Computed values

dissociation of adsorbed CH₃CH₂OH to adsorbed CH₃CH₂O and H on Rh(111) with 1.9 preadsorbed acetylacetonate ligands per nm², 1.57 nm² cell, acac: acetylacetonate; r2SCAN+rVV10//rev-vdW-DF2 (remark: the same calculation in rev-vdW-DF2 missed its lab check on clean surfaces' barriers; the barrier may be too high, as the path starts above the reactants' lowest state; any barrier to entering the layer is left out; the slab's lower magnetic state isn't used); E_TS − E(gas-phase reactant) -0.07 eV
2×1-reconstructed clean Ge(001), reaction SiH2I2(g) → SiH2I* + I* (dissociative adsorption; the two halves go to facing atoms of two dimer rows) at whichever two nearby dimer atoms give the lowest path (bare Ge and bare Ge), lateral cell area of 2.56 nm²; r2SCAN+rVV10 (remark: this method missed its lab check on barriers; no saddle was found; the barrier from the intact adsorbed state is unknown); activation energy relative to the initial point of the path 0.00 eV
gas-phase dissociative ionization e⁻ + MgCpPh → MgPh⁺ + Cp + 2 e⁻; ωB97M-V//ωB97X-D3(BJ) (remark: not checked against measurements); thermodynamic energy threshold E_thr at 0 K 10.18 eV
HCOOH* dissociation to COOH* + H* on CO/Mo(321) with 9.0 CO species/nm², lateral cell area: 1.11 nm²; harmonic transition-state theory on rev-vdW-DF2 (remark: this method missed its lab check on clean surfaces' barriers; the surface itself rearranges; the layer has a lower arrangement that the search missed; the layer rearranges into a higher form than its reference, and a lower one may exist; the search may have missed a lower arrangement of the layer); log10 of the rate constant of the forward reaction in s⁻¹ at 200 °C 7.2; log10 of the rate constant of the forward reaction in s⁻¹ at 300 °C 8.1; log10 of the rate constant of the forward reaction in s⁻¹ at 400 °C 8.8
a free-standing (-111) film of 6 cation layers cut from monoclinic (P21/c) Hf0.5Zr0.5O2, Hf and Zr in alternate planes, with 2 H2O taken up on each face, doped with 1 La for Hf and 1 interstitial H per 44 Å² cell, dopants in the middle layers; r2SCAN on r2SCAN+rVV10 geometries (remark: not checked against measurements; sensitive to the arrangement of H; its sign can depend on which middle layer the dopants took); doping-induced shift in the vacuum-level offset (high-E_vac side minus low-E_vac side, as assigned before doping) -0.69 eV
silicon nitride wet-etch step in which aqueous HF with H₃PO₄ breaks the Si-N bond of the model cluster Si(NH₂)₂(OH)-N(SiH₃)₂, 3 extra explicit H2O, [preassociated etchant] = 1 M, associative mechanism; r2SCAN-D4/SMD//B3LYP-D4 (remark: this method missed its lab check; in ωB97M-V/SMD it lies below a neighboring minimum, so is no barrier from that side); G_rel of the 1st TS (forming Si–O bond, 25 °C, zero at separated reactants) -6.7 kJ/mol
β-gallium sesquioxide in C2/m, Bi_Ga, neutral defects on octahedrally coordinated Ga sites at 1×10²⁰ cm⁻³; PBEsol (partly with r2SCAN force constants) + T-matrix and Boltzmann transport (remark: the same calculation in r2SCAN missed its lab check); average inverse relaxation time for phonon-defect scattering at 1.5 THz 150 ns⁻¹; average inverse relaxation time for phonon-defect scattering at 2 THz 120 ns⁻¹; average inverse relaxation time for phonon-defect scattering at 3 THz 110 ns⁻¹; average inverse relaxation time for phonon-defect scattering at 4 THz 71 ns⁻¹; average inverse relaxation time for phonon-defect scattering at 6 THz 79 ns⁻¹
transition state of the gas-phase ligand exchange MoCp2Cl2 + BH3 → MoHCp2Cl + BH2Cl, on the singlet potential energy surface; ωB97X-D3(BJ); imaginary-mode wavenumber (magnitude) 509 1/cm; total Hirshfeld charge of the reactant 1 fragment 0.43 e
clean (101) surface of anatase TiO₂, ligand transfer O* + MoF6 → O-MoF5* + F*, which hands F to a top Ti atom (originally bonded to 5 O), A = 1.55 nm² per surface cell; HSE06-D3(BJ)//r2SCAN+rVV10 (remark: not checked against measurements); pre-reaction adsorption energy, negative for a bound state -0.60 eV; reaction energy referenced to the separated reactants -2.27 eV
step N₂H₄* + Cl* → NH₂NH* + HCl* on Ir(111) with a preadsorbed Cl coverage of 7.8 nm⁻², lateral cell area: 1.03 nm²; optB88-vdW//rev-vdW-DF2 (remark: not checked against measurements; the layer rearranges into a higher form than its reference, and a lower one may exist; the search may have missed a lower arrangement of the layer); reaction energy at infinite separation of the adsorbed species 0.86 eV
ferroelectric orthorhombic hafnium(IV) oxide, Sr_Hf-v_O associate, charge +1, spin 1/2, on the O site with 3 Hf at a mean 2.10 Å, about C1 symmetry, nucleus: O with 3 Hf at 2.07 to 2.81 Å, 1 O at 2.19 Å and 1 Sr at 2.67 Å, with the most spin; HSE06 hybrid DFT (remark: this charge is never the stable one; the electron may be partly the host's own); local p-channel spin population (PAW-sphere projection) 0.435 electrons
a bilayer of GaSe-type GaInS2 (S-In-Ga-S from the bottom) on PtSe2 in AbC CaaC stacking, sites lettered from the bottom, anions in capitals, strained to a common lattice; r2SCAN+rVV10 (remark: not checked against measurements); energy relative to AbC AbbA stacking 71.48 meV per unit cell; interlayer distance between facing atomic planes 3.762 Å; dipole potential step (upper vacuum relative to lower vacuum) 415.3 mV
CH₂OH_ad on the ruthenium (0001) facet already bearing Cp ligands at a surface density of 1.9 nm⁻², lateral cell area: 1.59 nm²; RPBE//rev-vdW-DF2 (remark: the same calculation in rev-vdW-DF2 missed its lab check on clean surfaces; the clean surface's cell may differ in width); shift in adsorption energy vs. the clean surface (positive if weaker) 0.29 eV
lithium-doped CdTe (F-43m) with a dopant concentration of 4.5×10²⁰ atoms/cm³ (3.12% of the cadmium replaced), periodic dopant array, charge state q = 0, cell fixed to the undoped r2SCAN+rVV10 lattice, no SOC; r2SCAN meta-GGA (remark: the same calculation in HSE06 missed its lab check); rigid-band blue shift of the absorption edge of the undoped host at the same hole density 0.247 eV; rigid-band optical mass of the undoped host at the same hole density 0.614 m_e; bare plasma frequency ω_p of the pristine host under rigid-band p-type doping to the same carrier density 1.01 eV
one N atom on free-standing monolayer h-BN with a four-atom hole (one N and its three neighbours) whose 6 rim atoms each carry one H, at its landing site; r2SCAN+rVV10 (remark: bonds of the sheet break open); net spin moment 1 Bohr magnetons
(0001)-oriented wurtzite Al₀.₆₇Sc₀.₃₃N between shorted (110)-oriented molybdenum electrodes, 8 cation planes thick, ordered alloy with zigzag chains of the rarer cation, bcc Mo strained to fit the film, abrupt single-domain model, with 1 N removed and 1 O added for each outermost cation at its top interface, at the top electrode; TASK on r2SCAN+rVV10 geometries (remark: the same calculation in r2SCAN+rVV10 missed its lab check; includes any change in the interface's bonding); change in the interfacial barrier E_C − E_F on ferroelectric switching (P away from minus toward the electrode) 0.08 eV
molybdenum monophosphide in P6̄m2, carbon trapped by the phosphorus vacancy; r2SCAN+rVV10 on rescaled r2SCAN geometries (remark: not checked against measurements); log10 of the vacancy concentration per host atom required to trap 50% of the C at 100 °C -66.9; log10 of the vacancy concentration per host atom required to trap 50% of the C at 400 °C -37.3; log10 of the vacancy concentration per host atom required to trap 50% of the C at 800 °C -23.6
amorphous indium-zinc oxide (1:3 In:Zn), In atom (bonded to 5 O; to 6 O without the defect; 2.76 Å from the defect) at an O vacancy holding one H (charge -1; as H on metal; the missing O was bonded to 3 In and 1 Zn; nearest metals Zn at 1.8 Å, In at 1.9 Å, Zn at 2.0 Å, In at 2.8 Å and In at 3.7 Å); HSE06 on r2SCAN geometries (remark: such values missed their lab check, which had only other elements; a learned potential made the glass; it may ionize in a larger cell; metals trap two of the electrons, and in HSE06 such forms are almost never as stable as charge +1; includes a lasting rearrangement of the glass); ¹¹⁵In nuclear quadrupole coupling constant (C_Q) -266 MHz
HCl adsorbed on Cl-precovered (9.0 nm⁻²) Si-terminated CoSi₂(111), lateral cell area: 1.12 nm²; rev-vdW-DF2 (remark: the surface itself rearranges; may include a further rebuilding of the surface); Bader charge on the adsorbate (net) -0.01 e; ΔWF on adsorption 0.34 eV; harmonic ν_max of the adsorbate 2801 1/cm
SiCl4 adsorbed on Si-terminated tetragonal WSi2(112) precovered with 9.6 CO per nm², 1.24 nm² cell; RPBE//rev-vdW-DF2 (remark: the same calculation in rev-vdW-DF2 missed its lab check on clean surfaces; the surface itself rearranges; the layer rearranges into a lower form than its reference; the layer has a lower arrangement that the search missed; the search may have missed a lower arrangement of the layer; may include a further rebuilding of the surface; the layer is metastable); E_ad (negative = bound) 0.19 eV; shift in adsorption energy vs. the clean surface (positive if weaker) -0.04 eV
freestanding (101)-oriented monoclinic Hf₀.₅Zr₀.₅O₂ (P21/c) thin film with a thickness of 8 cation layers, 2 H₂O adsorbed on each side of the slab per 41 Å² cell, alternating Hf and Zr cation planes; r2SCAN+rVV10 (remark: not checked against measurements); surface stress f_xx (x along the 5.21 Å cell edge, tensile > 0) 1.08 N/m; in-plane surface stress normal to the 5.21 Å lattice vector (positive = tensile) -0.66 N/m; magnitude of the surface stress f_xy (x along the 5.21 Å cell edge) 0.02 N/m
amorphous indium-gallium oxide (3:1 In:Ga), Ga atom (bonded to 6 O; 3.34 Å from the defect) at an O vacancy holding one H (charge +1; as H on metal; the missing O was bonded to 4 In; nearest metals In at 2.2 Å, In at 2.4 Å, In at 2.6 Å, In at 2.7 Å and Ga at 2.9 Å); LAK on r2SCAN geometries (remark: such values missed their lab check; a learned potential made the glass); gallium-71 quadrupolar coupling C_Q 19.1 MHz
Ti interstitial in a-Si₄O₅N₂, q = +2, ensemble mean over amorphous models, lowest-energy site in each; r2SCAN meta-GGA (remark: this method missed its lab check; a learned potential made the glass; charge or spin leaves the guest in some cells); distance from Ti to its nearest neighbor 1.98 Å
amorphous indium-zinc oxide (1:2 In:Zn), O atom (bonded to 1 In and 3 Zn; 3.04 Å from the defect) at an O vacancy holding one H (charge -1; as H on metal; the missing O was bonded to 4 Zn; nearest metals Zn at 1.6 Å, Zn at 1.6 Å, Zn at 1.8 Å, Zn at 2.1 Å and Zn at 3.3 Å); r2SCAN meta-GGA (remark: not checked against measurements; a learned potential made the glass; it may ionize in a larger cell; metals trap two of the electrons, and in HSE06 such forms are almost never as stable as charge +1; without the cell's charged background, about 0.2 eV higher per unit of positive charge; with the core hole its sign may differ); O 1s binding energy shift without final-state effects, relative to the O average in the defect-free film 0.11 eV; change in the atom's initial-state O 1s binding energy on introducing the defect 0.17 eV
MgAl₂O₄ (amorphous), reaction Al-O + HF → Al-F + H-O of one molecule with one Al-O bond, single representative site, bond length 1.77 Å, nearest neighbors 4 O for the attacked Al and 1 Al and 3 Mg for the leaving O, whose other bonds lie at 104°, 115° and 128° to the breaking bond; r2SCAN+rVV10 (remark: a learned potential made the glass); theoretical HOMO–LUMO gap at Γ of the initial molecule-free cell 4.19 eV
the gas-phase ligand exchange ReCl5 + AlH(CH3)2 → ReHCl4 + Al(CH3)2Cl; ωB97M-V//ωB97X-D3(BJ) (remark: not checked against measurements; strong spin-orbit coupling is left out); heat of reaction ΔH at 298 K -117.8 kJ/mol; Gibbs free energy change for the reaction at 100 °C and 1 bar -124.7 kJ/mol; Gibbs free energy change for the reaction at 200 °C and 1 bar -126.3 kJ/mol; Gibbs free energy change for the reaction at 300 °C and 1 bar -127.9 kJ/mol; Gibbs free energy change for the reaction at 400 °C and 1 bar -129.4 kJ/mol
single Ca atom on freestanding 1T-PtS₂ monolayer with two S vacancies at nearest sites on opposite faces; RPBE on r2SCAN+rVV10 geometries (remark: the same calculation in r2SCAN+rVV10 missed its lab check; the empty opening is metastable); E_b at the lowest-energy site, relative to the free atom (positive = bound) 4.10 eV; E_TS − E_free atom for penetration through the sheet -1.81 eV; energy of the most strongly bound site measured from the adatom state on the pristine sheet -2.04 eV; energy difference between the penetration transition state and an adatom on the pristine sheet, positive if the transition state is higher 0.25 eV
beta-Si3N4 in P63/m, Mg on Si's site next to Ti on Si's site, charge -1, spin 1/2, about C1 symmetry, nucleus: N with 2 Si at 1.74 Å and 1 Mg at 2.02 Å, with the most spin; r2SCAN on HSE06 geometries; quadrupolar coupling constant C_Q for nitrogen-14 4.48 MHz; net spin within the atom's Voronoi cell 0.686 electrons
bilayer of H-MoSTe (Te-Mo-S from the bottom) on H-MoSTe (S-Mo-Te from the bottom) in AbA BaB stacking, site letters run upward through the stack, cations lowercase and anions uppercase; rev-vdW-DF2 (remark: not checked against measurements); frequency of the shearing vibration between rigid layers 21.2 1/cm; ω_LBM (rigid layers) 30.0 1/cm
α-aluminum(III) oxide, F_O-Hf_Al associate, lowest formation energy configuration for each q; r2SCAN meta-GGA (remark: the supercell may bias an open shell's anisotropy; not checked against measurements); change in formation energy per unit tensile biaxial strain in the (001) plane for charge state +1 with the Fermi level at the valence band maximum -187 meV/%; dE_f/dε for uniaxial stress ∥ [100] (ε > 0 in tension, q = +1, E_F = E_VBM, min. over orientations) -130 meV/%; maximum strain derivative of the defect formation energy over orientations, uniaxial tension along [100], charge state +1, Fermi level at the VBM -23 meV/%
vanadium metal in Im3̄m, decohesion between adjacent (100) planes, fracture between adjacent planes of atoms initially 1.49 Å apart; r2SCAN meta-GGA (remark: r2SCAN probably overstates the clean faces' magnetism); maximum local magnetic moment at a rigid opening of 1.9 Å 1.17 Bohr magnetons; maximum local magnetic moment at a rigid opening of 2.6 Å 1.31 Bohr magnetons; maximum local magnetic moment at a rigid opening of 3.6 Å 1.42 Bohr magnetons; maximum local magnetic moment at large rigid separation 1.44 Bohr magnetons
elemental silicon, Bi_Si-Siᵢ associate, M_tot = 0 μ_B at q = +1, M_tot = 1 μ_B at q = 0, metastable state at q = 0; HSE06 hybrid DFT (remark: from an extrapolated curve; such barriers missed their lab check, and real ones can be far lower); classical electron capture barrier at charge +1 from the configuration coordinate diagram 0.06 eV